First-principles data

Crystal	Space group	System	Method	Remark	Highest Γ-point phonon frequency [cm-1]
Ga2TeSe	P-3m1	+1.5% uniaxial strain along [1-100]	MACE-MPA-0+D3(BJ) (machine-learned potential)	without LO-TO splitting	269
PbSe	-	sheet, +1% biaxial strain in its plane	GGA-PBEsol	without LO-TO splitting	176